First-principles data

At the rev-vdW-DF2 level, the SiClCH3* → CH3* + SiCl* step on Si-terminated RhSi(011), MnP prototype, with b < a < c (remark: this method missed its lab check) shows a reaction barrier measured from the adsorbed reactant of 0.96 eV.
According to DFT (r2SCAN), an O atom (bonded to 3 In and 1 Zn; 2.70 Å from the defect) at an O vacancy holding one H (charge -1; as H on metal; the missing O was bonded to 2 In and 2 Zn; nearest metals Zn at 1.9 Å, In at 2.1 Å, In at 2.1 Å, Zn at 2.5 Å and In at 3.2 Å) in amorphous indium gallium zinc oxide with an atomic ratio of In:Ga:Zn = 5:1:6 (remark: not checked against measurements; a learned potential made the glass; it may ionize in a larger cell; metals trap two of the electrons, and in HSE06 such forms are almost never as stable as charge +1; without the cell's charged background, about 0.2 eV higher per unit of positive charge; with the core hole its sign may differ) has an O 1s XPS binding energy shift (initial-state approximation) referenced to the mean of all O sites in the defect-free film of 0.28 eV and a ΔEB(O 1s, initial state) with respect to the same site in the defect-free cell of 0.04 eV.
At the PBE0-D3(BJ) level, the gas-phase reaction VO(OiPr)3 + NH3 → VO(NH2)(OiPr)2 + iPrOH (remark: not checked against measurements) shows an enthalpy of reaction at 298 K of 57.3 kJ/mol and a reaction entropy at 298 K and 1 bar of 53 J/(mol K).
At the B2GP-PLYP-D3(BJ)//ωB97X-D3(BJ) level, gaseous BCl2(OSiH3) (name: dichloro(siloxy)borane) (remark: not checked against measurements) shows a vertical ionization energy of 11.54 eV and an adiabatic ionization potential of 10.66 eV.
At the harmonic transition-state theory on rev-vdW-DF2 level, SiH2N(C(CH3)(NCH(CH3)2))(CH(CH3)2)* → SiHN(C(CH3)(NCH(CH3)2))(CH(CH3)2)* + H* on the Ni/Si-terminated NiSi(111) surface (remark: this method missed its lab check on barriers; the surface itself rearranges) shows a decadic logarithm of the forward rate coefficient in s⁻¹ at 200 °C of 10.9, a decadic logarithm of the forward rate coefficient in s⁻¹ at 300 °C of 11.1, a decadic logarithm of the forward rate coefficient in s⁻¹ at 400 °C of 11.3 and a log10 of the site-normalized backward rate constant in s⁻¹ at unit coverages, 300 °C of 6.6.
According to ωB97X-D3(BJ), gaseous ReO3(OMe) (name: methoxotrioxorhenium) has a zero-point energy correction of 1.428 eV.
According to rev-vdW-DF2, the band of the O-H stretch of OH bonded to two Al (the lower in wavenumber of 2 such; 4 modes per cell) at the reacting site before the step O-H* + HfI4 → O-HfI3* + HI on hydroxylated α-Al2O3(0001), with 15.3 bridging OH per nm² (1.4 nm² cell) (remark: such values missed their lab check in r2SCAN+rVV10) has an intensity-weighted centroid of the harmonic frequencies of 3672 cm⁻¹.
At the HISS level, chlorine substituting for oxygen in amorphous Ga2O3 (Ga–O bond distances of 1.86, 1.86 and 1.89 Å at this oxygen site before the defect is introduced) (remark: a learned potential made the glass; not checked against measurements; one site in one model; may include the glass's own relaxation; includes a lasting rearrangement of the glass) shows an E_CBM - E(-/+) of 0.40 eV.
According to RPBE//rev-vdW-DF2, the reaction HCOOH* → HCO* + OH* on Ru(10-15) precovered with 0.6 cymene per nm² (1.69 nm² cell, cymene: p-cymene) (remark: the search may have missed a lower arrangement of the layer) has an ETS − E(separately adsorbed products) of 1.33 eV.
According to LC-ωPBE-D3(BJ)/SMD//B3LYP-D4, F⁻ attack on a Ge(OH)2F-OGe(OH)3 cluster representing GeO2 with Ge–O bond rupture in aqueous medium (extra explicit waters: 3, etchant: 1 M, mechanism: associative) (remark: this method missed its lab check) has an Int3 adduct free energy vs. free reactants (25 °C) of 16.6 kJ/mol, a ΔG(TS4) vs. separated reactants (Ge–O cleavage, 25 °C) of 17.1 kJ/mol and a product-complex free energy at 25 °C, referenced to the free reactants of -15.9 kJ/mol.
At the HSE06//r2SCAN+rVV10 level, the removal of one surface atom as SiBr4(g) on originally adsorbate-free Si(100) with buckled dimer rows in p(2×2) order, with 6.8 Br nm⁻² added by adsorption (1.18 nm² surface cell) (remark: not checked against measurements; an upper bound) shows a minimum removal energy over the sites sampled, any ligands coming from the surface of 5.53 eV.
At the DFT (r2SCAN) level, S at the Σ9 (114)[1-10] symmetric tilt grain boundary in bcc Mo (one solute atom per 0.84 nm²) (remark: not checked against measurements) shows a free surface segregation energy E_seg (bulk Mo substitutional reference, as-cleaved solute site, exothermic negative) of -4.44 eV.
At the rev-vdW-DF2 level, an ordered monolayer of the carboxylic acid C7H6O2 (R-COOH → RCOO* + H*, R = phenyl, H* on a surface anion) on bare monoclinic ZrO2(-111) (2.25 molecules per nm², 1 per cell) (remark: not checked against measurements) shows a ΔE_rxn per molecule (vs uncoated surface + gas, negative if favourable) of -2.60 eV and a reaction energy per unit area relative to the uncoated surface and gas-phase molecules (negative = favorable) of -5.9 eV/nm².
According to r2SCAN-D4//PBE0-D3(BJ), the gas-phase reaction C2H6 → 2 CH3 has an enthalpy of reaction at 298 K of 343.5 kJ/mol.
At the ωB97M-V//ωB97X-D3(BJ) level, the gas-phase dissociation Mg(NHMe)2⁺ → Mg(NHMe) + NHMe⁺ (rearranged) (remark: not checked against measurements) shows a dissociation energy D_0 of 1.48 eV.
According to DFT (PBEsol), a complex of a vacancy on the indium sublattice and a tin-on-indium substitution in zinc-blende indium phosphide (most stable configuration on the diffusion path) (remark: the same calculation in r2SCAN missed its lab check) has a lowest of the three principal elastic dipole components, charge -2, Fermi level pinned to the VBM (positive = lattice dilation) of -11.9 eV, an elastic dipole P_mid (intermediate eigenvalue, positive for outward expansion of the crystal), charge -2, EF = VBM of -11.9 eV and a highest principal component of the elastic dipole tensor, P_max (charge state -2, Fermi level at the valence band maximum, positive for expansion of the host) of -11.3 eV.
At the LAK on r2SCAN geometries level, a Ga atom (bonded to 5 O; to 4 O without the defect; 2.52 Å from the defect) at interstitial H (charge -1; as a hydroxyl; nearest metals Ga at 2.5 Å, Ga at 2.5 Å, Zn at 2.6 Å, Zn at 2.7 Å and Ga at 3.1 Å) in amorphous gallium zinc oxide with an atomic Ga:Zn ratio of 2:1 (remark: such values missed their lab check; a learned potential made the glass; metals trap two of the electrons, and in HSE06 such forms are almost never as stable as charge +1; includes a lasting rearrangement of the glass) shows a C_Q(⁷¹Ga) of 24.2 MHz.
According to transition-state theory on HSE06-D3(BJ)//r2SCAN+rVV10, (tert-butyl)phosphine adsorbed on amorphous SiO2 with 4.1 OH per nm² (1.45 nm² cell) (remark: not checked against measurements; one patch of a glass that a learned potential made; the slab has a lower form) has an Arrhenius activation energy for molecular desorption (250 °C) of 0.86 eV, a log10(k_des/s⁻¹) for molecular desorption at 150 °C of 6.4, a log10(k_des/s⁻¹) for molecular desorption at 250 °C of 8.4, a log10(k_des/s⁻¹) for molecular desorption at 350 °C of 9.7 and a log10(k_des/s⁻¹) for molecular desorption at 450 °C of 10.6.
According to DFT (r2SCAN), P63mc GaN containing 2.7×10²¹ cm⁻³ of Si_N substitutional defects (6.25% of N sites) (periodically repeated neutral dopants, lattice constants fixed at the undoped r2SCAN values, no SOC) (remark: not checked against measurements; the valence band edge is ill-defined) has a theoretical mean energy of the second-lowest minority-spin impurity band in the gap (above the valence band edge) of 0.92 eV, a theoretical bottom of the second-lowest minority-spin impurity band in the gap (above the valence band edge) of 0.67 eV, a theoretical top of the second-lowest minority-spin impurity band in the gap (above the valence band edge) of 2.09 eV, a filling of the second-lowest minority-spin impurity band in the gap of 84 %, a share on Si of the second-lowest minority-spin impurity band in the gap of 23 % and a weight of the second-lowest minority-spin in-gap impurity band on the atoms neighboring Si of 30 %.
At the LC-ωPBE-D3(BJ)/SMD//B3LYP-D4 level, the Sn-O bond-breaking step in wet etching of SnO2 (modeled by the Sn(OH)2F-OSn(OH)3 cluster) by liquid water (hydrolysis pathway, in pure water, 3 extra water molecules treated explicitly) (remark: this method missed its lab check; includes the metal's uptake of water; the metal may hold too few waters; forms with a further bridge, which can be much lower, were left out) shows a reactant-complex free energy at 25 °C, referenced to the free reactants of -106.7 kJ/mol, a free energy barrier to Sn–O bond breaking measured from the isolated reactants at 25 °C of -63.1 kJ/mol and a product-complex free energy at 25 °C, referenced to the free reactants of -78.1 kJ/mol.
At the r2SCAN+rVV10 level, Sm-substituted polar orthorhombic ZrO2 with Sm on 12.5% of cation sites and 3.12% of the O sites vacant to compensate it (cell and ions relaxed to zero stress, single Zr28Sm4O62 SQS cell) (remark: a more distorted form of the stress-free polar phase is lower) shows an effective coordination of Sm atoms of 7.0, a mean bond distance of Sm to its bonded neighbours of 2.355 Å, an effective coordination of Zr atoms of 6.5, a mean bond distance of Zr to its bonded neighbours of 2.138 Å, an effective coordination of O atoms of 3.3 and a mean bond distance of O to its bonded neighbours of 2.151 Å.
At the DFT (PBEsol) level, ordered Al-for-Ga substitution (1 per 4 Ga sites) in GaN (gallium nitride) [P63mc, no. 186] (WZ structure, P3m1 Ga3AlN4 cell, charge state q = 0, Al substituted on whole (0001) planes) shows an average lattice constant a (per host unit cell) of 3.167 Å and an average lattice constant ⟨c⟩ in terms of the host cell of 5.146 Å.
According to DFT (r2SCAN), the 13 O atoms (those within 4 Å of the defect) at an O vacancy holding one H (charge +1; as H on metal; the missing O was bonded to 1 In and 3 Zn; nearest metals Zn at 1.9 Å, In at 1.9 Å, Zn at 2.1 Å, Zn at 2.6 Å and Zn at 3.3 Å) in amorphous indium zinc oxide with an atomic In:Zn ratio of 1:1 (remark: not checked against measurements; a learned potential made the glass; without the cell's charged background, about 0.2 eV higher per unit of positive charge) has an average defect-induced change in the initial-state O 1s binding energy of the same atoms of 0.10 eV.
According to r2SCAN ΔSCF on r2SCAN+rVV10 geometries, a C atom (bonded to H, O and C) of intact adsorbed benzaldehyde on adsorbate-free Cu (111) facet (at a coverage of 1.14/nm²) (remark: its lab check passed, but had no case like this) has a C 1s core-level binding energy relative to EF (calibrated against one experimental peak) of 285.19 eV.
According to optB88-vdW//rev-vdW-DF2, the reaction AlBrI* → AlI* + Br* on Al/Sc-terminated Al3Sc(111) (remark: the same calculation in rev-vdW-DF2 missed its lab check) has a reaction barrier measured from the adsorbed reactant of 0.15 eV.
According to ωB97M-V//ωB97X-D3(BJ), the gas-phase dissociation AsH2(NEtMe) → AsH(NEtMe) + H (remark: not checked against measurements) has an energy required to break the bond at T = 0 K of 2.82 eV.
According to DFT (LDA), P42/nmc tetragonal HfO2 containing 6.25% silicon on the metal sites (epitaxially strained to the (111) plane of the polar phase at -3% biaxial strain, in its own lowest-energy orientation, single Hf30Si2O64 SQS) (remark: not checked against measurements; the tetragonal cell is distorted, and is tetragonal only on average) has a smallest pseudocubic lattice constant of 4.984 Å, a length of the middle pseudocubic axis of 5.034 Å and a longest pseudocubic lattice constant of 5.155 Å.
At the hybrid DFT (HSE06) level, a palladium-on-hafnium substitution in monoclinic hafnium oxide (total magnetic moment 1 μB for q = -1 and 0 μB for q = -2, metastable configuration at q = -1) (remark: such values missed their lab check) shows an energy released on relaxing charge state -1 from the equilibrium geometry of charge state -2 to its own of 1.00 eV, a Huang–Rhys factor on the q = -1 potential energy surface, starting from the q = -2 structure of 46, an effective phonon energy ħΩ in charge state -1, along the -1/-2 configuration coordinate of 17 meV, an energy released on relaxing charge state -2 from the equilibrium geometry of charge state -1 to its own of 1.70 eV, a Huang–Rhys factor on the q = -2 potential energy surface, starting from the q = -1 structure of 68 and an effective phonon energy ħΩ in charge state -2, along the -1/-2 configuration coordinate of 22 meV.
According to optB88-vdW//rev-vdW-DF2, dissociation of adsorbed SiH2Br2 into SiHBr2* and H* on Si-terminated t-MoSi2(112) (tetragonal) (remark: the same calculation in rev-vdW-DF2 missed its lab check) has a reaction barrier measured from the adsorbed reactant of 0.45 eV and an energy of the activated complex relative to the reactant in the gas phase of -0.10 eV.
At the r2SCAN-D4//ωB97X-D3(BJ) level, the HfH2(SH)⁺ + H + 2e⁻ channel in electron ionization of gaseous HfH3(SH) (remark: not checked against measurements) shows a 0 K thermochemical threshold energy of 10.42 eV.
At the r2SCAN+rVV10 level, wurtzite GaN with Mg on 16.7% of the cation sites and Ge on 16.7% of the cation sites (stress-free, one quasi-random Ga32Mg8Ge8N48 cell) (remark: not checked against measurements) shows a κ⊥ (static, perpendicular to c, fixed strain) of 9.63 and a static dielectric constant parallel to c at constant strain, ε∥^S of 10.58.
According to PBE0-D3(BJ)//ωB97X-D3(BJ), the gas-phase dissociative electron attachment e⁻ + Si(vinyl)3 → Si(vinyl)2 + C2H3⁻ (remark: not checked against measurements) has a 0 K thermochemical threshold energy of 2.60 eV.